Simulation summary

* BaMgZnGa<sub>2</sub> (100) (space group I-4m2, tetragonal), 4.5 Å thick film: DFT-PBEsol work function 2.81 eV
* YCuBC (space group P4/nmm), (100) surface, 3.5 Å film: DFT-HSE06 work function 3.47 eV
* Ru<sub>5</sub>Co (10-10) (space group R32, rhombohedral), 8.0 Å thick film: DFT-PBEsol work function 4.56 eV
* Mn3Ga, (10-10) film, about 9 Å thick, with In for the outermost Ga: DFT-PBEsol (remark: doubtful) work function 4.35 eV
* HfCuSi<sub>2</sub> (100) (space group P4/nmm, tetragonal), 9.1 Å thick film: DFT-PBEsol work function 4.52 eV
* Zr<sub>6</sub>CuTe<sub>2</sub> (10-10) (space group P-62m, hexagonal), 19.7 Å thick film: optPBE-vdW work function 3.77 eV
* In3SnBi (space group C2/m), (100) surface, 11.4 Å film: HSE12s+SOC work function 4.02 eV
* Ti<sub>3</sub>Ru<sub>2</sub>Au (110) (space group P4/mmm, tetragonal), 8.6 Å thick film: DFT-r2SCAN work function 4.48 eV
* ThRuSi3 (space group I4mm), (100) surface, 6.3 Å film: MS1 work function 3.97 eV
* Zr<sub>3</sub>O, thin (11-20)-oriented layer, ~11 Å thick, outermost Zr replaced by Ti: MVS (remark: doubtful) work function 3.29 eV
* SrGaN (space group P4/nmm), (100) surface, 9.4 Å film: DFT-r2SCAN work function 2.84 eV
* ZrAl2Si (space group I4/mmm), (100) surface, 7.7 Å film: DFT-PBEsol work function 4.39 eV
* YPdAs<sub>2</sub> (101) (space group P4/nmm, tetragonal), 11.1 Å thick film: DFT-HSE06 work function 4.61 eV
* Hf2WSi2 (space group P4/mbm), (101) surface, 13.0 Å film: r2SCAN+rVV10+SOC work function 3.89 eV
* beryllium silver tin selenide BeAg2SnSe4 (space group #82), (100) facet, 14.7 Å thick film: SCAN+rVV10 (remark: doubtful: the k-mesh, or the interpolation on it, may be too coarse) work function 5.52 eV
* AuSnSb<sub>2</sub> (100) (space group Cmmm, orthorhombic), 5.9 Å thick film: DFT (LDA) work function 3.75 eV
* Rh<sub>4</sub>PtAl<sub>5</sub> (110) (space group P4/mmm, tetragonal), 4.2 Å thick film: DFT-PBEsol work function 4.89 eV
* Sr<sub>2</sub>NbO<sub>4</sub> (100) (space group I4/mmm, tetragonal), 10.0 Å thick film: DFT-r2SCAN work function 2.20 eV
* Ta<sub>4</sub>W<sub>3</sub> (010) (space group Cm, monoclinic), 8.0 Å thick film: DFT-HSE06 work function 3.96 eV
* UHg<sub>2</sub> (11-20) (space group P6/mmm, hexagonal), 12.7 Å thick film: TASK (remark: doubtful) work function 3.30 eV
* La<sub>4</sub>Zn<sub>2</sub>In (10-11) (space group R-3m, rhombohedral), 8.9 Å thick film: WC work function 2.09 eV
* Y<sub>2</sub>HfGa<sub>2</sub> (100) (space group P4/mbm, tetragonal), 14.5 Å thick film: HSE12s work function 3.26 eV
* MgSc<sub>4</sub>Ag (101) (space group P4/mmm, tetragonal), 12.6 Å thick film: HSE12 work function 3.13 eV
* Mg<sub>3</sub>La<sub>3</sub>PdIn<sub>2</sub>, thin (10-10)-oriented layer, ≈13-Å-thick layer with the outermost In substituted by Al, indices in the ordered crystal's lattice basis: DFT-HSE06 work function 2.92 eV
* Ni2GaP (space group P21/c), (010) surface, 8.4 Å film: r2SCAN+rVV10 work function 4.87 eV
* IrPdSi2 (space group P21/m), (010) surface, 5.3 Å film: mBEEF work function 4.95 eV
* Ir<sub>2</sub>PtGe<sub>4</sub> (001) (space group C2/m, monoclinic), 5.6 Å thick film: SOGGA work function 4.54 eV
* Mg<sub>8</sub>La, thin (110)-oriented layer, t<sub>film</sub> ≈ 14 Å, surface ∥ parent {100}_cubic, outermost Mg → Cd: BEEF-vdW work function 3.95 eV
* MgPt8 (space group I4/mmm), (110) surface, 17.6 Å film: DFT-r2SCAN work function 5.51 eV
* SrCa<sub>2</sub>Zn<sub>2</sub>Si<sub>2</sub> (11-20) (space group R-3m, rhombohedral), 8.3 Å thick film: r2SCAN+SOC work function 3.11 eV
* Y<sub>2</sub>ScRh<sub>3</sub>, thin (010)-oriented layer, t<sub>film</sub> ≈ 14 Å, surface ∥ parent {110}_cubic, outermost Rh → Co: optB88-vdW work function 3.49 eV
* HgSnBi<sub>2</sub> (110) (space group Fm-3m, cubic), 8.1 Å thick film: HISS+SOC work function 4.16 eV